DFT results

At the MACE-MPA-0 (machine-learned potential) level, Mo3Si4Ge2 (C2, no. 5) shows a volume of 14 Å³ per atom.
At the DFT (PBEsol) level, CaRuIrSi2 (I-4m2, no. 119) shows a lowest optical phonon at the zone centre (negative if imaginary) of 161.3 cm⁻¹.
According to HSE06 hybrid DFT, InAlTe2(11-20) (R3m, no. 160) (d_slab = 10.1 Å) (remark: doubtful: this k-mesh is coarse for a metal) has an ionization potential of 5.0 eV.
At the r2SCAN+D3(BJ)-ATM+SOC level, MgLaPdSi2(100) (I-4m2, no. 119) (d_slab = 6.3 Å) shows a density of states within about 0.2 eV of the Fermi level of 0.633 states/eV per atom.
According to HSE06 hybrid DFT, CuAg2O (C2/m, no. 12) has a formation energy of 0.0 eV per atom.
According to rVV10, a V_{Ta}⁰ center (site 1 of 2) in Ta2W2SSe7 (P3m1, no. 156) (48-atom cell, chemical potentials of the pure elements) has a formation energy of 3.2 eV.
According to OFR2, m-LaVO4 (remark: doubtful: it includes the strain energy of another functional's geometry) has a formation energy of -3.1 eV per atom.
At the optB88-vdW level, a Cd_{In} center (next to 4 Ag and 8 Ti) in Ti4AgIn3 (Fmmm, no. 69) (site fraction 1/12) shows a density of states within about 0.4 eV of the Fermi level of 1.061 states/eV per atom.
According to AK13, ZnGaNO (Pmc21, no. 26) has a computed band gap of 2.2 eV.
According to DFT (PBEsol), Au7CuAl2(100) (I4/mmm, no. 139) (d_slab = 4.1 Å) (remark: doubtful) has a work function of 4.9 eV.
At the MS-B86bl level, BaAgInP2(110) (C2/m, no. 12) (d_slab = 8.1 Å) shows an electron affinity of 2.2 eV.
According to WC, an In_{Pd} center in K2PdF3Cl (Amm2, no. 38) (site fraction 1/4) (remark: doubtful: it includes the strain energy of another functional's geometry) has a substitution energy of -1.8 eV.
According to HSE06 hybrid DFT, MgPb4S4Se (C2/m, no. 12) has a computed smallest direct gap of 1.549 eV.
According to PET-OMAD-S+D3(BJ) (machine-learned potential), a sheet of Sn4PtS5Se5 (Cm) (1 layer) has a formation energy of -0.3 eV per atom.
At the DFT (PBEsol) level, a sheet of ZrSnTeS3 (remark: doubtful) shows a work function of 5.6 eV.
According to r2SCAN meta-GGA, a Cu_{Ni} center (next to 1 La, 4 Ni, 3 Sn and 3 Y) in LaYNi4Sn2 (P-6m2, no. 187) (site fraction 1/16) has a density of states within about 0.4 eV of the Fermi level of 0.692 states/eV per atom.
At the DFT (PBEsol) level, Al11InP2Sb10 (Amm2) shows a hole mass (harmonic mean over directions) of 0.281 m_e and an energy of mixing from In6PSb5 and Al6PSb5 in the Pmm2 structure of 0.945 meV/atom.
At the r2SCAN+D3(BJ) level, a V_{In}⁰ center (site 5 of 5) in In8N3As5 (Pmm2, no. 25) (32-atom cell, chemical potentials of the pure elements) shows a formation energy of 3.0 eV.
At the DFT (PBEsol) level, an O_{i}⁰ center in Lu2ScAlO6 (R3, no. 146) (40-atom cell, chemical potentials of the pure elements) shows a formation energy of 0.5 eV.
According to PET-OMat-S (machine-learned potential), Pd2ZrSi2 (I4/mmm, no. 139) has a bulk modulus of 158 GPa.
At the r2SCAN meta-GGA level, a Nb_{Zr} center in Sc3Zr (P-6m2, no. 187) (site fraction 1/9) shows a lattice constant a of 3.293 Å, a lattice constant c of 10.33 Å, a mean distance from the doped site to its 12 nearest neighbours of 3.182 Å and a change in volume per atom of -0.883 %.
At the DFT-LDA level, a V_{Si}⁰ center (site 5 of 5) in Sn2Si5CGe6 (P1, no. 1) (28-atom cell, chemical potentials of the pure elements) (remark: doubtful: it includes the strain energy of another functional's geometry) shows a formation energy of 1.0 eV.
At the DSH level, a V_{O}⁰ center (site 4 of 10) in Li6CuB4O10 (P1, no. 1) (supercell of 42 atoms) shows a computed gap between filled and empty levels of 4.580 eV, a net spin moment of the cell of 0.000 μB and a largest spin moment on one atom of 0.688 μB.
At the r2SCAN meta-GGA level, BaSrZn2Sn2(11-20) (P-3m1, no. 164) (d_slab = 9.2 Å) (remark: doubtful: the cells may differ in a second way, such as a distortion that only some of them made, so their differences needn't come from the stated change) shows an ionization potential of 3.2 eV.
According to r2SCAN meta-GGA, a (10-10) film of Ca3MnGa3Ge2 (about 12 Å thick (on the ordered crystal's own axes)) has a density of states within about 0.2 eV of the Fermi level of 0.377 states/eV per atom, a spin polarisation near the Fermi level of -17.94 % and a largest spin moment on one atom of 3.921 μB.
At the DFT (PBEsol) level, SrCaNi3(11-20) (P3m1, no. 156) (d_slab = 6.0 Å) shows a density of states within about 0.2 eV of the Fermi level of 1.157 states/eV per atom, a spin polarisation near the Fermi level of -25.11 % and a largest spin moment on one atom of 0.390 μB.
According to r2SCAN-L, Mg substituting for Ga (site 1 of 2) in In3GaO6 (R-3) (1 in 4) has a net spin moment of the cell of 1 μB and a largest spin moment on one atom of 0.052 μB.
According to HSE06 hybrid DFT, MgCd3STe3(11-20) (R3m, no. 160) (d_slab = 4.5 Å) has a computed band gap of 3.0 eV.
At the r2SCAN+D3(BJ) level, orthorhombic perovskite CaVO3(100) (d_slab = 5.3 Å) shows a density of states within about 0.4 eV of the Fermi level of 0.398 states/eV per atom.
At the HSE06 hybrid DFT level, ScMnSi(100) (P4/nmm, no. 129) (d_slab = 3.7 Å) shows a density of states within about 0.2 eV of the Fermi level of 0.314 states/eV per atom, a spin polarisation near the Fermi level of 18.79 % and a largest spin moment on one atom of 3.467 μB.
According to HSE12s, the (001) surface of LaNiCu2 (P-1) (6.0 Å film) has a computed band gap of 0.0 eV.
At the WC level, W3Mo2(0001) (R-3m, no. 166) (d_slab = 4.5 Å) (remark: doubtful: it includes the strain energy of another functional's geometry) shows a surface energy of 3.8 J/m².